Simulation summary

TaRe intermetallic [P4/nmm] | DFT-PBEsol | bulk resistivity at room temperature: 21.0 μΩ·cm
vanadium tantalum niobium carbide (VTaNbC3) [I4mm] | MACE-MPA-0 (machine-learned potential) | volume per atom: 10.7 A^3/atom